DFT results

When the band of the Hf-Cl stretch of Cl bonded to Hf (mixed with the Hf-O stretch of O bonded to Hf and three Zr; one mode per cell) at the reacting site after the step O-H* + O-HfCl3* → (O)2HfCl2* + HCl (earlier: HfCl4 binds at O-H and loses Cl as HCl) on hydroxylated monoclinic ZrO$_2$($\bar{1}$11) slab carrying 4.5 bridging OH groups per square nanometer (1.3 nm² supercell) is calculated with rev-vdW-DF2 (remark: such values missed their lab check in r2SCAN+rVV10; the product may have lower forms; less sure, as it couples to atoms that were held), the harmonic wavenumber is 340 cm-1.
We ran HISS on the H-decorated V_As near the interface between Al$_2$O$_3$ and cation-terminated In$_{0.5}$Ga$_{0.5}$As(001) (d = 2.0 Å into In$_{0.5}$Ga$_{0.5}$As, measured from interface 1 (Al$_2$O$_3$ on the upper, cation-terminated (001) face of In$_{0.5}$Ga$_{0.5}$As)) (remark: one site in one model; the passivant doesn't stay bonded at the defect; includes a wider rearrangement of the stack; its depth differs with its charge; the same calculation in HSE06 missed its lab check) and found that its transition level above valence band of In0.5Ga0.5As (+4/+2) is 0.03 eV and its transition level above valence band of In0.5Ga0.5As (+2/0) is 0.35 eV.